intermetallic Fe3CoNi (No. 160)
functional: DFT-PBEsol
remark: not the ground state
bulk modulus: 142 GPa

intermetallic Ni7Ag2 (No. 162), neutral Ni antisite on the Ag site, 27-atom host supercell, Ni-rich regime
functional: DFT-HSE06
remark: doubtful: it includes the strain energy of another functional's geometry
formation energy: -1.6 eV

strontium dialuminate (No. 15), Na at the Al position (site 1 of 2), 1 out of 8
functional: PBEsol+SOC
total magnetic moment per cell: 2 μB
largest atomic spin magnetic moment: 0.556 μB
maximum absolute site-resolved orbital moment m_orb: 0.006 μB

platinum silver bismuth oxide (PtAgBi2O6) (No. 146), neutral B interstitial defect, pure-element reservoirs, 30-atom supercell
functional: DFT-r2SCAN
formation energy: -4.7 eV